Simulation summary

At the TASK level, an N vacancy with added F near the interface of Al2O3 on GaN(0001) (1.5 Å into the GaN from interface 1, the Ga face, (0001), of GaN against Al2O3) (remark: one site in one model; the same calculation in HSE06 missed its lab check) shows a +2/0 trap level above the GaN valence band edge of 1.89 eV.

At the GGA-PBEsol level, randomly placed Al vacancies in Mo₃Al (space group Pm3̄n, No. 223) (25% of Al sites, equivalent to 6.2 per 100 total lattice sites) shows an RMS atomic displacement from lattice sites of 0.06 Å and a largest principal strain against the perfect crystal at equal volume (in any cell, uncertain by up to 2 points) of 0.2 %.

According to scalar-relativistic r²SCAN, an isolated pair of neutral Cl and Br atoms (lowest electronic state found, relative to the separate atoms) (remark: not checked against measurements) has a potential energy of interaction with the atoms 1.1 Å apart of 72.34 eV, a potential energy of interaction with the atoms 1.2 Å apart of 45.60 eV, a potential energy of interaction with the atoms 1.3 Å apart of 27.92 eV, a potential energy of interaction with the atoms 1.4 Å apart of 16.39 eV, a potential energy of interaction with the atoms 1.5 Å apart of 8.938 eV and a potential energy of interaction with the atoms 1.6 Å apart of 4.180 eV.

At the ωB97X-D3(BJ) level, the transition state of the gas-phase ligand exchange Ga(C2H5)3 + SiH2Cl2 → Ga(C2H5)2Cl + SiH2ClCH2CH3 (singlet path) shows a breaking Ga–C bond length of 2.27 Å, a Ga-C Mayer bond order (breaking bond) of 0.35, a breaking Si–Cl bond length of 2.31 Å, a Si-Cl Mayer bond order (breaking bond) of 0.68, a bond-forming Ga···Cl distance of 2.33 Å and a Mayer bond order of the forming Ga-Cl bond of 0.55.

At the PBE0-D3(BJ)//ωB97X-D3(BJ) level, the gas-phase ion-pair formation e⁻ + WSCl3 → WSCl2⁺ + Cl⁻ + e⁻ (remark: not checked against measurements) shows a thermochemical threshold at 0 K of 8.60 eV.

At the HSE06-D3(BJ)//r²SCAN+rVV10 level, (3-aminopropyl)triethoxysilane adsorbed on amorphous SiO₂ with 4.1 OH per 100 Å² of surface (slab cell with a surface area of 1.45 nm²) (remark: not checked against measurements; one patch of a glass that a learned potential made; the slab has a lower form) shows a ΔE_ads for the molecularly adsorbed state (negative = stable) of -1.82 eV.

At the r²SCAN on r²SCAN+rVV10 geometries level, a Si atom (bonded to H and 3 C) of intact adsorbed SiHMe3 on (110) surface of molybdenum with a 2×1 superstructure of oxygen in threefold hollows at half-monolayer coverage (adsorbed at a surface density of 0.89 × 10¹⁴ per cm²) (remark: at best metastable, as a reacted form is lower) shows a net Bader charge of the silicon atom in the ground state of 2.72 e, a Bader atomic charge q(Si) in the core-hole final state, hole charge counted of 1.62 e and a change in adsorbate Bader electron population from the ground state to the core-hole state (overestimates electron transfer) of 0.47.

At the CCSD(T)//ωB97X-D3(BJ) level, the gas-phase ion-pair formation e⁻ + SiI(NMe2) → Si(NMe2)⁺ + I⁻ + e⁻ (remark: not checked against measurements) shows a thermochemical threshold at 0 K of 6.41 eV.

According to B2GP-PLYP-D3(BJ)//ωB97X-D3(BJ), the removal of one hydrogen atom from an isolated SiHFI molecule to leave SiFI (remark: not checked against measurements) has a ΔE_diss(0 K) of 1.94 eV.

At the scalar-relativistic Hartree-Fock level, an isolated neutral Ar–Ca atom pair (head-on impact, CM-frame energies, lowest electronic state obtained) (remark: not checked against measurements) shows a distance of closest approach at 1000 eV of 0.4685 Å and a distance of closest approach at 3000 eV of 0.3035 Å.

At the B2GP-PLYP-D3(BJ)//ωB97X-D3(BJ) level, the gas-phase dissociative ionization e⁻ + Pt(acac)2 → Pt(acac) + acac⁺ (rearranged) + 2 e⁻ (acac: acetylacetonato) (remark: not checked against measurements) shows a thermochemical threshold at 0 K of 13.35 eV.

According to HSE06 + transition-state theory with a kT/h prefactor, an N dangling-bond defect (two Si back bonds) near the nitrogen-incorporated SiO₂/Si(001) interface (1.9 Å into the amorphous SiO2 from interface 2, total charge -1, reaction: N-H + H in a bond of the channel → bare N + H2) (remark: one path at one site in one model; the bonds that change differ from those named; not checked against measurements) has a log10(k_f/s⁻¹) with zero-point energy correction at 125 °C of -0.9 and a log10(k_f/s⁻¹) with zero-point energy correction at 400 °C of 5.0.

According to HSE06 on r²SCAN geometries, tellurium-doped Si₃Ge (P-4m2) containing 7.5×10²⁰ cm⁻³ of substitutional Te_Si (2.08% of that sublattice) (ordered alloy, periodic array of neutral dopants, site beside 2 Si and 2 Ge, at the undoped r2SCAN lattice, site symmetry mm2, no spin-orbit coupling) (remark: this method missed its lab check; another form is close in energy, and other methods may prefer it) has a c-axis electron conductivity mass of the pristine host under equivalent rigid-band n-type doping of 0.470 mₑ and a m*_opt ⊥ c (undoped host, rigid bands, same n) of 0.435 mₑ.

According to DD-r²SCAN, a Fe interstitial defect next to a H interstitial defect in elemental silicon-I (total magnetic moment 2 μB for q = +1 and 3 μB for q = 0, metastable configuration at q = +1) (remark: such values missed their lab check) has a PL FWHM (0 K, electron capture, initial charge +1) of 0.10 eV.

At the DD-PBE0 level, a single O₂ molecule in an interstitial position in amorphous 1:1 Ga-Zn oxide (void-adjacent site whose q = 0 configuration is triplet O₂ with neither O metal-bound) (remark: a learned potential made the glass; not checked against measurements, and a related check on crystals missed; one site in one model; includes a lasting rearrangement of the glass) shows an effective U parameter (correlation energy) of -0.79 eV.

According to ωB97M-V//ωB97X-D3(BJ), the gas-phase dissociation IrCp(CO)(CNMe) → IrCp(CO) + CNMe (CNMe: methyl isocyanide) (remark: not checked against measurements; a ground state's spin is unsure) has a ΔE_diss(0 K) of 2.86 eV.